First-principles data

C4Si (R3m, No. 160), -1.2% uniaxial strain along [0001]
functional: GFN1-xTB (tight binding)
effective mass of electrons: 0.75 m₀

Ga4PAs3 (Amm2)
functional: rSCAN
effective mass of electrons: 0.07 m₀
lab value: GaP0.25As0.75 (alloy, F-43m): electron mass = 0.15 m_e (5.7e+18 carriers per cm³, 300 K, n-type, reflectivity and Faraday rotation)

BaSrCdP2 (Cmc21), on the lattice of BaSrZnP2
functional: DFT-LDA
effective mass of electrons: 0.33 m₀

Ga5AlP2Sb4 (C2, No. 5), -2.4% biaxial strain in the (001) plane, other dimensions held
functional: DFT (PBEsol)
effective mass of electrons: 0.10 m₀

MgCd2Te3 (Cc), +1% uniaxial strain along [010], other dimensions held
functional: HSE06 hybrid DFT
effective mass of electrons: 0.13 m₀

Ca2PtO4 (Cmmm, No. 65), at 3 GPa
functional: vdW-DF2
effective mass of electrons: 1.16 m₀

Mg3MoN4 (Pmn21, No. 31), +1.5% biaxial strain in the (010) plane
functional: MS-B86bl
effective mass of electrons: 2.32 m₀

CsRbCa2Bi2 (P4mm, No. 99)
functional: r²SCAN+D3(BJ)
effective mass of electrons: 0.19 m₀

Rb2PbTe2 (Ibam, No. 72), +1.5% biaxial strain in the (001) plane
functional: r2SCAN meta-GGA
effective mass of electrons: 1.02 m₀

KNbO3 (Pm-3m, No. 221), at 16 GPa
functional: r2SCAN meta-GGA
effective mass of electrons: 0.40 m₀

C3H12BN (R3m), at 3 GPa
functional: DFT-LDA
effective mass of electrons: 1.45 m₀

Zr2PtNiGe2 (R3m, No. 160)
functional: DFT (PBEsol)
effective mass of electrons: 1.31 m₀

Mg3Zn3S5Se (P1)
functional: r2SCAN meta-GGA
effective mass of electrons: 0.23 m₀

C11H8BrN3O (P-1)
functional: r²SCAN+D3(BJ)
remark: doubtful
effective mass of electrons: 3.07 m₀

In4GaAlAs6 (Cm, No. 8)
functional: r2SCAN meta-GGA
effective mass of electrons: 0.03 m₀

SbIn3S4Te2 (Cm, No. 8)
functional: DFT (PBEsol)
effective mass of electrons: 0.73 m₀

Rb2TeSeS4 (P1, No. 1)
functional: r²SCAN+D3(BJ)-ATM
effective mass of electrons: 0.84 m₀

SnGe3Se3Te (Pm, No. 6), -1.2% biaxial strain in the (001) plane
functional: r²SCAN+rVV10
effective mass of electrons: 0.23 m₀

Mg2Ge3ZnO6 (Pm, No. 6)
functional: r²SCAN+rVV10
effective mass of electrons: 0.54 m₀

Cu2CdSiS2Se2 (C2), +1.5% shear strain between [100] and [010]
functional: DFT (PBEsol)
effective mass of electrons: 0.11 m₀

Mg2Zn4Se4TeS (Cm, No. 8)
functional: HSE06 hybrid DFT
effective mass of electrons: 0.17 m₀

Ge2ZrF8 (C2/m), +0.5% uniaxial strain along [010]
functional: rev-vdW-DF2
remark: doubtful
effective mass of electrons: 1.35 m₀

Sr2ScTaO6 (P4/mmm, No. 123)
functional: DFT (PBEsol)
remark: doubtful
effective mass of electrons: 0.43 m₀

Al8P7As (Fmm2), on the lattice of Ga8P7As
functional: MGGAC
effective mass of electrons: 0.32 m₀

YbCl2 (P-3m1)
functional: HSE06+D3
effective mass of electrons: 0.39 m₀

MgCdSn2O4 (Pmm2, No. 25)
functional: rev-vdW-DF2
remark: doubtful
effective mass of electrons: 0.43 m₀

alpha-tetrathiafulvalene (C6H4S4) (P21/c, No. 14), +1.5% biaxial strain in the (001) plane, other dimensions held
functional: r²SCAN+D4
remark: doubtful
effective mass of electrons: 1.42 m₀

In2Al6As7P (P3m1, No. 156)
functional: SCAN+rVV10
effective mass of electrons: 0.32 m₀

LuTaO4 (I41/amd, No. 141)
functional: SCAN
effective mass of electrons: 0.55 m₀

C14H8S6 (P21/c, No. 14), at 2 GPa
functional: PBEsol+D3(BJ)
effective mass of electrons: 1.92 m₀

Mg3Cd3S4Se2 (P3m1, No. 156), -1.5% biaxial strain in the (0001) plane
functional: r2SCAN meta-GGA
effective mass of electrons: 0.22 m₀

Ca2ScAgS4 (P2/m), +1.2% uniaxial strain along [100]
functional: r2SCAN meta-GGA
remark: doubtful
effective mass of electrons: 0.62 m₀